DFT results

Crystal	Space group	Case	measured	Theory	Remark	Calculated band gap E$_g$ [eV]
MgBe$_2$F$_6$	#139	-	-	HSE06	-	9.28
Na3AgAl4O8	P-4	-	-	HSE06	-	3.84
orthorhombic bismuth orthovanadate	-	-	-	an optimally tuned hybrid with spin-orbit coupling	-	3.68
BaNd2In2O7	P42/mnm	-	-	HSE06	4f levels left out	4.06
NaBeAs	#194	-	-	HSE06	-	1.99
CuInZrS$_3$	#63	-	-	r²SCAN+rVV10	-	0.51
YCo$_2$Si$_2$	#139	-	-	r²SCAN	-	0.00
Ag$_2$Hg$_2$SiSe$_3$S$_2$	#9	-	-	G0W0 with spin-orbit coupling	-	1.05
TlGeCl$_3$	#33	-	-	HSE06	-	3.48
LiYS2	C2/m	-	-	DD-r²SCANH with spin-orbit coupling	-	3.20
In$_7$AsP$_6$	#146	-	-	r²SCAN+rVV10	-	0.93
Ba$_5$Sr$_2$Cu$_2$Bi	#36	-	-	r²SCAN+rVV10	-	0.00
LiSbS$_2$	#148	-	-	HSE06	-	1.84
Y$_2$PaRu	#62	-	-	r²SCAN	-	0.00
Si2PNCl2	P3	-	-	HSE06	-	3.73
TlLa$_2$O$_2$	#139	-	-	HSE06	-	0.33
VAlSi30C32	P-43m, No. 215	-	-	DD-r²SCANH	-	2.38
defect spinel Zn$_2$Ti$_3$O$_8$	-	-	-	HSE06	-	4.42
HfTa2B2C2	P63/mmc	-	-	r²SCAN	-	0.00
ThC	P63/mmc	-	ThC (Fm-3m): band gap 0 eV (a metal, no gap)	PBEsol	-	0.00
Ba2ZrNbO6	P-6m2	start: r²SCAN	-	GW (G₀W₀@r²SCAN)	-	1.96
antifluorite disodium oxide	-	-	-	HSE06	-	3.50
silicon mononitride (SiN)	#194	-	-	HSE06	-	2.18
Ti2CdN	R-3m	-	-	r²SCAN	-	0.00
KGaTi2O6	Cmcm	-	-	r²SCAN+rVV10	-	3.57
ReCu$_3$As$_2$Se$_2$	#35	-	-	HSE06	-	0.52
Ca$_2$Al$_2$Ge$_2$Te	#156	-	-	r²SCAN	-	0.19
Cs$_3$Li$_2$GeAs$_3$	#12	-	-	HSE06	-	1.50
TaNi$_2$TeSe	#62	-	-	HSE06	-	0.00
HfSnO$_4$	#47	-	-	HSE06	-	3.31
Ag$_2$AlBSe$_4$	#82	-	-	r²SCANh	-	2.43
Zr$_5$Pd$_5$Cu$_2$Au$_8$	#13	-	-	HSE06	-	0.00